| formula | space group | method | volume [Å³/atom] |
|---|---|---|---|
| BaZnIn | P-6m2, #187 | PET-OMAD-S (machine-learned potential) | 29.9 |